With r2SCAN+U, we obtain for As2BaO8V (C2/m, monoclinic) an elastic constant (C11) of 91.2 GPa, an elastic constant (C12) of 47.1 GPa, an elastic constant (C13) of 23.6 GPa, an elastic constant (C22) of 184 GPa, an elastic constant (C23) of 40.2 GPa and an elastic constant (C33) of 97.3 GPa.
With r2SCAN, we obtain for Cu2GaNi3 (Cmmm, orthorhombic) an elastic constant (C44) of 125 GPa, an elastic constant (C55) of 121 GPa and an elastic constant (C66) of 92.9 GPa.
Calculations on PrIn2Cl5 (Pnma) with r2SCAN+rVV10 yield an elastic constant (C44) of 16.7 GPa, an elastic constant (C55) of 6.9 GPa and an elastic constant (C66) of 14.6 GPa.
Calculations on SrRh6Sn3Si (P-6m2) with r2SCAN yield an elastic constant (C11) of 236 GPa, an elastic constant (C12) of 112 GPa, an elastic constant (C13) of 122 GPa, an elastic constant (C33) of 223 GPa and an elastic constant (C44) of 93.4 GPa.
Calculations on C3ScTiW2 (Cm, monoclinic) with r2SCAN yield an elastic constant (C11) of 323 GPa, an elastic constant (C12) of 127 GPa, an elastic constant (C13) of 175 GPa, an elastic constant (C22) of 379 GPa, an elastic constant (C23) of 83.3 GPa and an elastic constant (C33) of 502 GPa.
Calculations on AuInTi6 (Pm-3, cubic) with r2SCAN yield an elastic constant (C11) of 237 GPa, an elastic constant (C12) of 69.2 GPa and an elastic constant (C44) of 65.0 GPa.
Calculations on CaCrO7P2 (P-1, triclinic) with r2SCAN+U yield an elastic constant (C11) of 142 GPa, an elastic constant (C12) of 50.0 GPa, an elastic constant (C13) of 63.9 GPa, an elastic constant (C22) of 187 GPa, an elastic constant (C23) of 15.1 GPa and an elastic constant (C33) of 81.1 GPa.
With r2SCAN+rVV10, we obtain for Al(HPO4)(H2PO4)·H2O (P21/c) an elastic constant (C46) of 6.2 GPa.
With r2SCAN+rVV10, we obtain for AgCF3O3S (R-3, rhombohedral) an elastic constant (C11) of 23.2 GPa, an elastic constant (C12) of 10.3 GPa, an elastic constant (C13) of 13.5 GPa, an elastic constant (C33) of 35.9 GPa, an elastic constant (C44) of 4.9 GPa and an elastic constant (C14) of 0.7 GPa.
With r2SCAN+U, we obtain for AgCoF3 (C2/m, monoclinic) an elastic constant (C11) of 95.6 GPa, an elastic constant (C12) of 63.2 GPa, an elastic constant (C13) of 51.4 GPa, an elastic constant (C22) of 163 GPa, an elastic constant (C23) of 72.9 GPa and an elastic constant (C33) of 98.7 GPa.
With r2SCAN, we obtain for C4RuSc3 (C2/m, monoclinic) an elastic constant (C11) of 380 GPa, an elastic constant (C12) of 134 GPa, an elastic constant (C13) of 86.4 GPa, an elastic constant (C22) of 405 GPa, an elastic constant (C23) of 136 GPa and an elastic constant (C33) of 276 GPa.
With r2SCAN+rVV10, we obtain for BaBi2S6Sn (R3, rhombohedral) an elastic constant (C15) of 5.5 GPa.
With r2SCAN, we obtain for CuGePt2 (Cmcm, orthorhombic) an elastic constant (C44) of 55.2 GPa, an elastic constant (C55) of 69.0 GPa and an elastic constant (C66) of 47.5 GPa.
With r2SCAN, we obtain for Pt8Rh2Zn (C2/m, monoclinic) an elastic constant (C44) of 103 GPa, an elastic constant (C55) of 64.6 GPa, an elastic constant (C66) of 107 GPa, an elastic constant (C15) of -9.9 GPa, an elastic constant (C25) of 1.1 GPa and an elastic constant (C35) of 7.5 GPa.
With r2SCAN, we obtain for Cu6GaMn (P-6m2, hexagonal) an elastic constant (C11) of 211 GPa, an elastic constant (C12) of 137 GPa, an elastic constant (C13) of 83.1 GPa, an elastic constant (C33) of 263 GPa and an elastic constant (C44) of 37.9 GPa.
With r2SCAN+U, we obtain for CrO10Si4 (P-1, triclinic) an elastic constant (C44) of 35.4 GPa, an elastic constant (C55) of 27.8 GPa, an elastic constant (C66) of 21.5 GPa, an elastic constant (C14) of 2.9 GPa, an elastic constant (C15) of 1.2 GPa and an elastic constant (C16) of -20.3 GPa.
Calculations on Mg2Pd (I4/mcm, tetragonal) with r2SCAN yield an elastic constant (C11) of 98.3 GPa, an elastic constant (C12) of 66.0 GPa, an elastic constant (C13) of 32.9 GPa, an elastic constant (C33) of 141 GPa, an elastic constant (C44) of 28.6 GPa and an elastic constant (C66) of 42.7 GPa.
With r2SCAN, we obtain for TiTa2AlC2 (P63/mmc) an elastic constant (C11) of 414 GPa, an elastic constant (C12) of 109 GPa, an elastic constant (C13) of 129 GPa, an elastic constant (C33) of 380 GPa and an elastic constant (C44) of 168 GPa.
Calculations on F4Pd (Fdd2, orthorhombic) with r2SCAN yield an elastic constant (C44) of 23.6 GPa, an elastic constant (C55) of 19.2 GPa and an elastic constant (C66) of 41.7 GPa.
Calculations on weberite-type F7InMgNa2 with r2SCAN yield an elastic constant (C44) of 39.3 GPa, an elastic constant (C55) of 34.0 GPa and an elastic constant (C66) of 38.6 GPa.
With r2SCAN+rVV10, we obtain for AsLa4S3 (Pm-3m, cubic) an elastic constant (C11) of 201 GPa, an elastic constant (C12) of 23.9 GPa and an elastic constant (C44) of 28.3 GPa.
With r2SCAN+rVV10, we obtain for LaZrTe3 (C2/m) an elastic constant (C44) of 30.7 GPa, an elastic constant (C55) of 32.7 GPa, an elastic constant (C66) of 31.2 GPa, an elastic constant (C15) of -12.7 GPa, an elastic constant (C25) of -1.8 GPa and an elastic constant (C35) of 2.4 GPa.
Calculations on Sr2CuF6 (Cmce) with r2SCAN yield an elastic constant (C44) of 34.3 GPa, an elastic constant (C55) of 30.7 GPa and an elastic constant (C66) of 29.9 GPa.
Calculations on FeGa3Mn2 (Cmce, orthorhombic) with r2SCAN yield an elastic constant (C11) of 175 GPa, an elastic constant (C12) of 74.8 GPa, an elastic constant (C13) of 73.8 GPa, an elastic constant (C22) of 183 GPa, an elastic constant (C23) of 90.7 GPa and an elastic constant (C33) of 185 GPa.
With r2SCAN, we obtain for CSi7 (P-43m, cubic) an elastic constant (C11) of 197 GPa, an elastic constant (C12) of 70.5 GPa and an elastic constant (C44) of 97.5 GPa.
Calculations on ErRhGe (Pnma) with r2SCAN yield an elastic constant (C11) of 211 GPa, an elastic constant (C12) of 73.8 GPa, an elastic constant (C13) of 93.9 GPa, an elastic constant (C22) of 223 GPa, an elastic constant (C23) of 124 GPa and an elastic constant (C33) of 195 GPa.
Calculations on NbCoRhPt (Pmmm) with r2SCAN yield an elastic constant (C11) of 349 GPa, an elastic constant (C12) of 174 GPa, an elastic constant (C13) of 188 GPa, an elastic constant (C22) of 417 GPa, an elastic constant (C23) of 176 GPa and an elastic constant (C33) of 367 GPa.
Calculations on BHO9P2RbV (P21/c, monoclinic) with r2SCAN+U yield an elastic constant (C11) of 104 GPa, an elastic constant (C12) of 25.7 GPa, an elastic constant (C13) of 37.7 GPa, an elastic constant (C22) of 60.7 GPa, an elastic constant (C23) of 31.9 GPa and an elastic constant (C33) of 126 GPa.
With r2SCAN+rVV10, we obtain for Ba3SnTe4 (P4/mmm, tetragonal) an elastic constant (C11) of 59.8 GPa, an elastic constant (C12) of 35.2 GPa, an elastic constant (C13) of 8.6 GPa, an elastic constant (C33) of 85.3 GPa, an elastic constant (C44) of 10.0 GPa and an elastic constant (C66) of 39.7 GPa.
With r2SCAN+U, we obtain for Fe9Ti7O24 (P1) an elastic constant (C44) of 79.1 GPa, an elastic constant (C55) of 72.5 GPa, an elastic constant (C66) of 62.2 GPa, an elastic constant (C14) of -14.2 GPa, an elastic constant (C15) of -6.5 GPa and an elastic constant (C16) of -0.4 GPa.
With r2SCAN, we obtain for InIrNSr2 (P4/mmm, tetragonal) an elastic constant (C11) of 99.0 GPa, an elastic constant (C12) of 12.0 GPa, an elastic constant (C13) of 46.3 GPa, an elastic constant (C33) of 323 GPa, an elastic constant (C44) of 35.9 GPa and an elastic constant (C66) of 0.8 GPa.
Calculations on AlBa2GeP (P21/m, monoclinic) with r2SCAN+rVV10 yield an elastic constant (C46) of -2.6 GPa.